| compound | symmetry | theory | ΔHf [eV atom⁻¹] |
|---|---|---|---|
| rhombohedral CoAlSi6 | R-3 | r²SCAN | -0.01 |
| monoclinic Li7I8 | C2 | r²SCAN+D4 | -1.28 |
| orthorhombic Zr3N2 | Pnma | r²SCAN | -1.59 |
| cubic Lu4Ir7As6 | Im-3m | r²SCAN | -0.86 |
| trigonal NaSc4B4O2N | P-3m1 | r²SCAN | -1.84 |
| triclinic Al2Ge4O11 | P-1 | r²SCAN+D4 | -2.22 |
| DyScSb2 | R-3m | r²SCAN | -1.24 |
| orthorhombic niobium oxytrifluoride | P2_12_12_1 | r²SCAN | -3.26 |
| rhombohedral Ru3RhSb9Te3 | R3 | r²SCAN | -0.34 |
| rhombohedral Ca3Bi2Te6 | R-3m | r²SCAN+rVV10 | -1.16 |
| Mn4CoNi3 | Im-3m | r²SCAN | -0.29 |
| ScGaN2 | P3m1 | r²SCAN+rVV10 | -1.29 |